HISS gives ZrCaBa₂H₂O₄ (P4/mmm, No. 123) a calculated bandgap energy Eg from HISS of 4.68 eV and an offset of the lowest direct gap above the band gap calculated with HISS of 0.00 eV. HISS gives BaSe₂ (barium diselenide) (C2/c, No. 15) a calculated bandgap energy Eg from HISS of 2.05 eV and an offset of the lowest direct gap above the band gap calculated with HISS of 0.07 eV. HISS gives MgNa₂SiSe₄ (C2, No. 5) a calculated bandgap energy Eg from HISS of 3.92 eV and an offset of the lowest direct gap above the band gap calculated with HISS of 0.00 eV. HISS gives Na2GeO3 (Cmc21) a calculated bandgap energy Eg from HISS of 5.93 eV and an offset of the lowest direct gap above the band gap calculated with HISS of 0.22 eV. HISS gives Mg2GeSiN4 (Pmn21) a calculated bandgap energy Eg from HISS of 4.91 eV and an offset of the lowest direct gap above the band gap calculated with HISS of 0.00 eV. HISS predicts that Ca₃Li₄Ge₂N₆ (C2/m, No. 12) has a calculated bandgap energy Eg from HISS of 4.66 eV and an offset of the lowest direct gap above the band gap calculated with HISS of 0.08 eV. HISS predicts that CdGeN₂ (cadmium germanium nitride) (I4̄2d, No. 122) has a calculated bandgap energy Eg from HISS of 2.79 eV and an offset of the lowest direct gap above the band gap calculated with HISS of 0.00 eV. When BeSe (F-43m) is measured, the band gap is 4.2 eV. HISS gives BeSe (beryllium selenide) (R3m, No. 160) a calculated bandgap energy Eg from HISS of 4.40 eV and an offset of the lowest direct gap above the band gap calculated with HISS of 1.16 eV. HISS gives Be₄BPS₄ (R3m, No. 160) a calculated bandgap energy Eg from HISS of 3.60 eV and an offset of the lowest direct gap above the band gap calculated with HISS of 1.32 eV. HISS gives GeF₂ (germanium difluoride) (Pnma, No. 62) a calculated bandgap energy Eg from HISS of 5.71 eV and an offset of the lowest direct gap above the band gap calculated with HISS of 0.30 eV.